Simulation summary

Formula & Space group & Theory & Remark & E$_{f}$ [eV per atom] \\
\hline
Sn2GeSi & Pmm2 & r²SCAN & - & 0.12 \\
TiRuGe & P$\bar{6}$m2 & LDA & doubtful: it includes the strain energy of another functional's geometry & -0.51 \\